DFT results

LDA predicts that a (001) film of Pb2RuBiO6 (about 8 Å thick (on the ordered crystal's own axes), with Ba for the outermost Pb) has a net spin moment of 0.28 μ_B/atom. HSE predicts that V3Lu2O8 (C2/m) has a net spin moment of 0.38 μ_B/atom.